DFT results

When trigonal HfTiSn2C4 (P3m1) (-1% biaxial strain in the (11-20) plane) is calculated with DD-RSH-CAM+SOC, the theoretical smallest direct gap is 2.037 eV.
We ran PBEsol on trigonal Sc3TiBi2P2 (P3m1) and found that its formation energy is -1.06 eV per atom.
We ran r2SCAN+D3(BJ) on rhombohedral Cu2SnCl6 (R3) (-3% biaxial strain in the (0001) plane) and found that its strain normal to the (0001) plane is 1.592 %.
We ran SevenNet-0 (machine-learned potential) on tetragonal Au2NiIn (I-4m2) (remark: without LO-TO splitting) and found that its highest zone-center phonon frequency is 136 cm⁻¹.
When rhombohedral SrTiF6 (R-3) is calculated with B3LYP, the theoretical band gap is 7.26 eV.
We ran PET-OMAD-S (machine-learned potential) on tetragonal CuAlSe2 (P42/m) and found that its bulk modulus is 13 GPa. Experiment gives CuAlSe2 (chalcopyrite, I-42d) a bulk modulus of 84 GPa.
When hexagonal CdAgBi (P63mc) is calculated with PET-OMAD-S (machine-learned potential), the formation energy is 0.09 eV per atom.
We ran HSE06 on monoclinic Ba2LaNbO6 (C2/m) (+2% uniaxial strain along [010]) and found that its theoretical smallest direct gap is 4.640 eV.
When trigonal LiFeF6 (P312) is calculated with HSE06 (remark: doubtful: two programs disagree under PBEsol), the largest spin moment on one atom is 2.601 μB.
When tetragonal NbAl2Mn3 (P4/mmm) is calculated with PBEsol+DMFT, the largest lasting moment of a d shell in the paramagnet is 2.980 μB and the largest instantaneous moment of a d shell is 3.246 μB.
We ran HSE06 on rhombohedral Li2NaInCl6 (R3) and found that its volume is 22.4 Å³ per atom.
We ran HSE06 on orthorhombic Hf5Au (Cmmm) and found that its lowest optical phonon at the zone centre (negative if imaginary) is 66.57 cm⁻¹.
We ran HSE06 on orthorhombic Mo5Pt (Cmmm) (on the lattice of V5Pt) and found that its density of states within about 0.2 eV of the Fermi level is 0.698 states/eV per atom.
We ran PBEsol on ZrTiMoCu (F-43m) and found that its elastic Debye temperature is 359.6 K.
We ran PBEsol on orthorhombic HfPbGe2O8 (Cmm2) (remark: doubtful) and found that its static dielectric constant is 22.9.
We ran PET-OMat-S (machine-learned potential) on orthorhombic TiTa3Si2 (Fmm2) and found that its bulk modulus is 194 GPa.
We ran r2SCAN on ScInAl2N4 (C2/m) (+1.6% biaxial strain in the (100) plane) and found that its lowest optical phonon at the zone centre (negative if imaginary) is 164.1 cm⁻¹, its mean lattice thermal conductivity at 300 K is 9.679 W/(m K) and its mean lattice thermal conductivity at 300 K with a single isotope of each element is 9.683 W/(m K).
When ZrAgCu4 (F-43m) is calculated with PBEsol, the resistivity at 300 K is 32.6 μΩ cm.
We ran PBEsol on tetragonal BSi2As (I-42d) (remark: without LO-TO splitting) and found that its highest zone-center phonon frequency is 747 cm⁻¹.
When tetragonal Ba2TaSnO6 (P4/mmm) (-1.5% uniaxial strain along [110]) is calculated with HSE06, the volume is 14.4 Å³ per atom.
When chalcopyrite CuGaSe2 (at 1 GPa) is calculated with PBEsol, the lowest optical phonon at the zone centre (negative if imaginary) is 61.75 cm⁻¹, the mean lattice thermal conductivity at 300 K is 10.34 W/(m K), the lattice thermal conductivity across the c axis at 300 K is 10.16 W/(m K), the lattice thermal conductivity along the c axis at 300 K is 10.71 W/(m K) and the mean lattice thermal conductivity at 300 K with a single isotope of each element is 10.47 W/(m K).
When Pt2SnPdSe8 (P-1) is calculated with optPBE-vdW, the density of states within about 0.4 eV of the Fermi level is 0.250 states/eV per atom and the energy of mixing from PtPdSe4 and PtSnSe4 in the C2/m structure is 2.819 meV/atom.
We ran PBEsol on tetragonal YTiPt (P4/nmm) (on the lattice of YScPt) and found that its resistivity at 300 K is 61.5 μΩ cm.
When BaCuZnGa (R3m) is calculated with r2SCAN+SOC, the density of states within about 0.2 eV of the Fermi level is 0.576 states/eV per atom and the mean Fermi velocity is 4.602 10⁵ m/s.